With r²SCAN+rVV10, we obtain for monoclinic Ba3SbP (space group P2_1/c) a number of electrons in occupied 3p states per P atom of 5.0 and a band center ε_3p − E_VBM of occupied P states of -0.84 eV. Calculations on Mn3Ni12Zn (space group P4/mmm) with r2SCAN meta-GGA yield a magnetic moment at the Zn site of -0.04 Bohr magnetons. With r2SCAN meta-GGA, we obtain for CsAsP2O8 (space group R-3) a conduction-band density-of-states effective mass of 1.4 m_e, an effective density of states at the conduction band edge at 300 K of 4.1e+19 per cm³, an energy separation to the next conduction band of 2.95 eV, a hole effective mass of 3.6 m_e, a m*_DOS,h of 6.2 m_e and a NV (300 K) of 3.9e+20 per cm³. Calculations on the 99Ru Mössbauer parameters of hexagonal Th6RuTe2 (space group P-62m) with r²SCAN+rVV10 yield a Ru isomer shift relative to Ru metal of 0.13 mm/s, a Mössbauer quadrupole coupling of ruthenium of 0.70 mm/s, an EFG Vzz (Ru) of 9.04 ×10²¹ V/m² and an EFG asymmetry parameter η at the Ru site of 0.00. With r2SCAN meta-GGA, we obtain for hexagonal Zr9Mo4Fe (space group P6_3/mmc) a mean net atomic charge of Zr from Bader analysis of 0.81 e, a mean net atomic charge of Mo from Bader analysis of -1.27 e and a mean net atomic charge of Fe from Bader analysis of -2.18 e. With r²SCAN+rVV10, we obtain for rhombohedral Ba8Pd3Pt (space group R-3m) a spectral position of the reflectivity minimum of 420 nm and a dip reflectance of 26 %. Calculations on orthorhombic ScZr3Co2 (space group Pmc2_1) with r2SCAN meta-GGA yield a ρλ along the worst axis of 36.9 ×10⁻¹⁶ Ω m². Calculations on tetragonal La2ScGe2 (space group P4/mbm) with r2SCAN meta-GGA yield a magnetic moment at the La site of 0.05 Bohr magnetons and a magnetic moment at the Sc site of 0.20 Bohr magnetons. Calculations on SrHfS3 (space group P21/m) with r2SCAN meta-GGA yield a conduction-band density-of-states effective mass of 1.6 m_e, an effective density of states at the conduction band edge at 300 K of 4.9e+19 per cm³, an energy separation to the next conduction band of 0.44 eV, a hole effective mass of 1.2 m_e, a m*_DOS,h of 1.9 m_e and a NV (300 K) of 6.5e+19 per cm³. With r2SCAN meta-GGA, we obtain for monoclinic Na2Ca3NpO6 (space group C2/m) a conduction-band density-of-states effective mass of 18 m_e, an effective density of states at the conduction band edge at 300 K of 1.9e+21 per cm³, an energy offset of the next same-spin conduction band of 0.05 eV, a hole effective mass of 37 m_e, a m*_DOS,h of 21 m_e and a NV (300 K) of 2.5e+21 per cm³. With r²SCAN shifted to the HSE06 gap, we obtain for orthorhombic Sr2NiHfS5 (space group Cmc2_1) a computed absorption threshold measured from the band-gap energy of 0.22 eV, a lowest photon energy with direct absorption coefficient α_dir ≥ 10 μm⁻¹ of 2.45 eV, a direct absorption coefficient at 589 nm of 2.5 per μm and a theoretical maximum power conversion efficiency of a 0.5 μm thick solar cell from direct absorption of 25.0 %. With r2SCAN meta-GGA, we obtain for orthorhombic La2OSeCl2 (space group Pmc2_1) an electron mass parallel to the a-axis of 0.70 m_e and an electron effective mass along the c axis of 1.5 m_e. With r2SCAN meta-GGA, we obtain for tetragonal La2MnIn8 (space group P4/mmm) a highest spin moment in any atom-centred sphere of 3.84 Bohr magnetons. Calculations on tetragonal Ag2CuPSe4 (space group I-4) with r2SCAN meta-GGA yield an effective mass of conduction electrons within the a–b plane of 0.12 m_e and an electron effective mass along the c axis of 0.11 m_e. Calculations on orthorhombic RbAgCmTe3 (space group Cmcm) with r²SCAN+rVV10 yield a total magnetization of 0.00 μB per formula unit. With r²SCAN+rVV10, we obtain for GeTe3 (space group Pmm2) an interband ε2 at 3 eV of 8.2 and an interband ε2 at 5 eV of 2.2. Calculations on orthorhombic Au2Zn3Al (space group Cmcm) with r2SCAN meta-GGA yield a volume of 17.8 Å^3/atom. With r2SCAN meta-GGA, we obtain for SrY(BO3)2 (space group R-3) an E_f of -2.94 eV/atom. With r²SCAN shifted to the HSE06 gap with spin–orbit coupling, we obtain for monoclinic K3Sr2PaTe6 (space group C2/m) a refractive index in the long-wavelength limit of 2.32, a high-frequency relative permittivity of 5.37, a real refractive index (589 nm) of 2.65, a double refraction at long wavelengths of 0.084, a birefringence at 589 nm of 0.183 and a lowest photon energy with direct absorption coefficient α_dir ≥ 1 μm⁻¹ of 2.15 eV. With r2SCAN meta-GGA, we obtain for rhombohedral Cs2LiGa3F12 (space group R-3m) an in-plane (ab) hole effective mass of 14 m_e and a hole effective mass along the c axis of 7.2 m_e. Calculations on Sc2Mg2CuAuZn2 (space group P-4m2) with r2SCAN meta-GGA yield a spectral position of the reflectivity minimum of 460 nm and a dip reflectance of 33 %. Calculations on tetragonal SrMg2ZnGe (space group I4mm) with r2SCAN meta-GGA yield a width of the hyperbolic region of 0.00 eV and an average interband ε₂ between 800 and 2500 nm of 11. With r²SCAN+rVV10, we obtain for triclinic C32H36N2 (space group P-1) an EFG Vzz (N) of -11.6 ×10²¹ V/m², an EFG asymmetry parameter η at the N site of 0.02, a N NQCC (absolute value) of 5.74 MHz and a position of the highest-frequency peak in the nitrogen NQR spectrum of 4.34 MHz. Calculations on rhombohedral Rb3Cu3As2 (space group R-3m) with r²SCAN+rVV10 yield a bulk elastic modulus of 27 GPa.